r2SCAN+U gives 3R-CuO$_2$Rh (face: (0 0 1)) an area fraction of {001} facets in the Wulff shape of 0.0 %.
r2SCAN+rVV10 gives CuTi$_2$ [I4/mmm] an area fraction of {001} facets in the Wulff shape of 11 %.
r2SCAN+rVV10 gives BiLu$_5$Pd$_2$ [I4/mcm] an area fraction of {001} facets in the Wulff shape of 14 %.
r2SCAN+rVV10 predicts that GaLiSe$_4$Zn$_2$ [I$\bar{4}$2m] has an area fraction of {001} facets in the Wulff shape of 2 %.
r2SCAN+rVV10 gives ZnIn2SnSb4 [I-42m] an area fraction of {001} facets in the Wulff shape of 1.2 %.
r2SCAN+rVV10 gives Cd$_3$Mg$_2$Se$_5$ [I$\bar{4}$m2] an area fraction of {001} facets in the Wulff shape of 4.1 %.
r2SCAN+rVV10 gives AgZn2GaSe4 [I-42m] an area fraction of {001} facets in the Wulff shape of 2.9 %.
r2SCAN predicts that BaCu$_2$Sn$_2$ [P4/nmm] has an area fraction of {001} facets in the Wulff shape of 0.2 %.
r2SCAN+rVV10 gives CdSnSb2 [I-42d] an area fraction of {001} facets in the Wulff shape of 0.0 %.
r2SCAN predicts that Ba$_3$S$_7$Ta$_2$ [I4/mmm] has an area fraction of {001} facets in the Wulff shape of 39 %.
r2SCAN predicts that Mg2Hg3Se5 [I-4m2] (face: (0 0 1)) has an area fraction of {001} facets in the Wulff shape of 43.5 %.
r2SCAN predicts that AgAlHg$_2$Te$_4$ [I$\bar{4}$2m] (face: (0 0 1)) has an area fraction of {001} facets in the Wulff shape of 35 %.
r2SCAN+rVV10 predicts that GeSn$_3$ [P$\bar{4}$m2] has an area fraction of {001} facets in the Wulff shape of 1.7 %.
r2SCAN gives tetragonal Nb$_3$Si an area fraction of {001} facets in the Wulff shape of 3.4 %.
r2SCAN+rVV10 predicts that Hg₄Te₂SeS [#121] has an area fraction of {001} facets in the Wulff shape of 11.3 %.
PBEsol predicts that layered perovskite Sr2RuO4 [I4/mmm] (face: (0 0 1)) has an area fraction of {001} facets in the Wulff shape of 39.8 %.
r2SCAN+rVV10 gives Ge$_3$Pb [P$\bar{4}$m2] (remark: with most of the surface rearranged) an area fraction of {001} facets in the Wulff shape of 0.5 %.
r2SCAN gives rutile TaO2 [P42/mnm] an area fraction of {001} facets in the Wulff shape of 0.0 %.
r2SCAN+rVV10 predicts that Li2Ti2Sb2O [I4/mmm] has an area fraction of {001} facets in the Wulff shape of 49.5 %.
r2SCAN+rVV10 predicts that HgSnAs2 [P-4m2] has an area fraction of {001} facets in the Wulff shape of 41.9 %.
r2SCAN gives Ag$_2$BeS$_4$Si [I$\bar{4}$] (face: (0 0 1)) an area fraction of {001} facets in the Wulff shape of 0.5 %.